Simulation summary

[rev-vdW-DF2] CH3CH2OH(ads) → CH3CH2O(ads) + H(ads) on Ru(0001) with 0.6 nm⁻² of preadsorbed para-cymene, 1.59 nm² cell, cymene: p-cymene (remark: this method missed its lab check on clean surfaces' barriers; any barrier to entering the layer is left out): energy of the transition state relative to the gas-phase reactant = -0.24 eV
[PBEsol] a single Ni adatom on Mo(211) (remark: the same calculation in r2SCAN+rVV10 missed its lab check on barriers): hopping diffusion barrier in the easiest direction = 0.443 eV, hopping diffusion barrier in the second easiest direction = 1.443 eV, barrier for exchange with a surface atom = 1.548 eV
[PBE0-D3(BJ)//ωB97X-D3(BJ)] gas-phase ion-pair formation e⁻ + LaCl2(OEt) → LaCl2⁺ + OEt⁻ + e⁻ (remark: not checked against measurements): thermochemical threshold energy at 0 K = 9.24 eV
[r2SCAN] Pt-Al compound PtAl2 [Fm-3m, No. 225], fluorite structure, [100] tension at a constant hydrostatic pressure of 4 GPa, other stress components relaxed, stress and strain relative to the hydrostatic state (remark: past the first instability in r2SCAN): true tensile stress (at 10% tensile strain) = 8.40 GPa, true tensile stress (at 12.5% tensile strain) = 10.1 GPa, true tensile stress (at 15% tensile strain) = 12.2 GPa, true tensile stress (at 17.5% tensile strain) = 14.4 GPa, true tensile stress (at 20% tensile strain) = 16.8 GPa, true tensile stress (at 22.5% tensile strain) = 19.4 GPa